First-principles data

Formula & Functional & Resistivity of a square wire of width 8 nm at 300 K [micro-ohm cm] \\
\hline
AlV2C MAX phase & DFT-PBEsol & 21.0 \\